Simulation summary

- (110) NiCu<sub>3</sub> surface (Pmmm), 4.2 Å thick film: r²SCAN (remark: doubtful) average DOS within approximately ±0.2 eV of the Fermi level 0.657 states/eV per atom
- (001) NbPt<sub>2</sub> surface (Immm), 8.5 Å thick film: PBE average DOS within approximately ±0.2 eV of the Fermi level 1.139 states/eV per atom
- (100) ScIrSi<sub>3</sub> surface (I4mm), 6.1 Å thick film: PBEsol average DOS within approximately ±0.2 eV of the Fermi level 0.496 states/eV per atom
- MgAl (Fd-3m): AM05 (remark: doubtful) average DOS within approximately ±0.2 eV of the Fermi level 0.501 states/eV per atom
- (11-20) Zr<sub>2</sub>CN surface (R-3m), 8.2 Å thick film: optB88-vdW average DOS within approximately ±0.2 eV of the Fermi level 0.275 states/eV per atom
- (100) Na<sub>2</sub>LiTe<sub>3</sub> surface (Cmcm), 14.1 Å thick film: PBEsol average DOS within approximately ±0.2 eV of the Fermi level 0.363 states/eV per atom
- (110) CoNiCu surface (Imm2), 10.1 Å thick film: revPBE average DOS within approximately ±0.2 eV of the Fermi level 1.073 states/eV per atom, spin polarization around the Fermi energy -72.70 %, max. atomic spin moment m<sub>s</sub> 1.819 μ_B
- palladosilicide (Pd<sub>2</sub>Si), (10-10) surface, 11.1 Å thick film: LDA average DOS within approximately ±0.2 eV of the Fermi level 0.254 states/eV per atom
- FeCo2 (P-3m1), (0001) surface, 12.3 Å film: PBE average DOS within approximately ±0.2 eV of the Fermi level 1.267 states/eV per atom, spin polarization around the Fermi energy -71.85 %, max. atomic spin moment m<sub>s</sub> 2.485 μ_B
- RuNi, film with its surfaces parallel to the (110) planes, approximately 9 Å thick, {100} in cubic notation, with iron replacing the outermost ruthenium: PW91 average DOS within approximately ±0.2 eV of the Fermi level 1.282 states/eV per atom, spin polarization around the Fermi energy -31.46 %, max. atomic spin moment m<sub>s</sub> 3.124 μ_B
- Sn3CGe2 (P3m1), (11-20) surface, 6.1 Å film: PBE (remark: doubtful) average DOS within approximately ±0.2 eV of the Fermi level 0.248 states/eV per atom
- PtNiGa<sub>2</sub> (P4/mmm): PBEsol average DOS within approximately ±0.2 eV of the Fermi level 0.456 states/eV per atom, average v<sub>F</sub> 6.370 10⁵ m/s
- CaPd2As2 (I4/mmm), (100) surface, 8.7 Å film: RPBE (remark: doubtful) average DOS within approximately ±0.2 eV of the Fermi level 0.436 states/eV per atom
- Si<sub>2</sub>CGe (Pmn2<sub>1</sub>): PBEsol average DOS within approximately ±0.2 eV of the Fermi level 0.132 states/eV per atom
- HfTe<sub>3</sub> (P2<sub>1</sub>/m), 2D slab, N = 3 layers: PBEsol average DOS within approximately ±0.2 eV of the Fermi level 0.331 states/eV per atom
- (10-10) AuCuSn<sub>2</sub> surface (P-3m1), 11.0 Å thick film: PBEsol average DOS within approximately ±0.2 eV of the Fermi level 0.468 states/eV per atom
- TiVGe<sub>2</sub>Si<sub>2</sub> (F222): PBE average DOS within approximately ±0.2 eV of the Fermi level 0.366 states/eV per atom
- ordered Zr<sub>0.5</sub>Ti<sub>0.5</sub>GeSi (C2): r²SCAN average DOS within approximately ±0.2 eV of the Fermi level 0.333 states/eV per atom
- (100) MoGeSi surface (I4mm), 6.6 Å thick film: PBE average DOS within approximately ±0.2 eV of the Fermi level 0.774 states/eV per atom
- (001) TiN surface, 8.4 Å thick film: PBEsol average DOS within approximately ±0.2 eV of the Fermi level 0.514 states/eV per atom
- Ru<sub>2</sub>Al<sub>3</sub>, film with its surfaces parallel to the (001) planes, around 7 angstroms thick, outermost aluminum swapped out for cobalt: PW91 average DOS within approximately ±0.2 eV of the Fermi level 1.594 states/eV per atom, spin polarization around the Fermi energy -32.16 %, max. atomic spin moment m<sub>s</sub> 1.994 μ_B
- Ni3Fe (I4/mmm), (100) surface, 7.1 Å film: PBE average DOS within approximately ±0.2 eV of the Fermi level 1.181 states/eV per atom, spin polarization around the Fermi energy -66.16 %, max. atomic spin moment m<sub>s</sub> 3.032 μ_B
- bct In: PBEsol average DOS within approximately ±0.2 eV of the Fermi level 0.469 states/eV per atom, average v<sub>F</sub> 14.88 10⁵ m/s
- (100) costibite CoSbS surface, 9.1 Å thick film: r²SCAN average DOS within approximately ±0.2 eV of the Fermi level 0.579 states/eV per atom